DFT results

We ran MS1 on a Ge_Ru center in B2Ru [Pmmn] (substituted fraction x = 1/8) (remark: doubtful: it includes the strain energy of another functional's geometry) and found that its substitution energy is 4.35 eV.
We ran r²SCAN on a Mo_V center in GaRuV [I4mm] (substituted fraction x = 1/9) and found that its substitution energy is 0.70 eV.